{"formula": "monoclinic Si₃Ge₃N₈", "sg": "C2", "xc": "GGA-PBEsol", "volume [Å3/atom]": 10}
{"formula": "orthorhombic HfSnO₄", "sg": "Pmma", "xc": "r²SCAN", "total (electronic + ionic) dielectric constant": 6}
{"formula": "orthorhombic TiSiO₄(100) slab", "sg": "Pmn2₁", "case": "8.5 Å slab", "xc": "GGA-PBE", "average nearest-neighbour interatomic distance [angstrom]": 1.738, "vertical distance between the film's topmost and bottommost nuclei [angstrom]": 7.517, "minimum atomic pair distance r_min [angstrom]": 1.648}
{"formula": "orthorhombic YHfCoNi(010) slab", "sg": "Pmc2₁", "case": "15.4 Å slab", "xc": "GGA-PBE", "theoretical VBM–CBM gap [eV]": 0.0}
{"formula": "monoclinic HfNbSe₄", "sg": "P2/m", "xc": "PBE+D3(BJ)", "E_form [eV/atom]": -1.0}
{"formula": "tetragonal Mn₂CoNi(110) slab", "sg": "P4/mmm", "case": "6.1 Å slab", "xc": "MEAM (force field)", "surface energy γ [J/m2]": 1.5}
{"formula": "tetragonal MgZn₂SiO₅", "sg": "P4/nmm", "xc": "SevenNet-l3i5 (machine-learned potential)", "remark": "doubtful: the cell and its end members may not have kept one structure", "ΔE_mix vs. P4/nmm Zn₃SiO₅ and P4/nmm Mg₃SiO₅ [meV atom⁻¹]": 8.961}
{"formula": "W₂MoTeS₂Se₃", "case": "sheet", "xc": "HSE03", "remark": "doubtful", "VBM depth below vacuum [eV]": 5.7}
{"formula": "γ-Fe₂SiO₄", "case": "substitutional Ge on the Si site, 1 out of 4", "xc": "GGA-PBE", "near-Fermi-level density of states (DOS, window half-width ≈ 0.4 eV) [states/eV per atom]": 0.444, "DOS spin polarization near E_F [%]": -99.85, "total spin magnetic moment of the cell [μB]": 32, "largest local spin magnetic moment μ_spin [μB]": 3.590}
{"formula": "orthorhombic TaWCN", "sg": "Pmm2", "xc": "GGA-PBE", "incompressibility [GPa]": 352}
{"formula": "tetragonal SrPd₂As₂", "sg": "I4/mmm", "case": "substitutional Ge on the As site, 1 out of 10", "xc": "GGA-PBEsol", "substitutional energy [eV]": 0.0}
{"formula": "B20 NiSi", "sg": "P213", "case": "(001) surface, 4.5 Å film", "xc": "PET-OMat-S (machine-learned potential)", "surface energy γ [J/m2]": 0.9}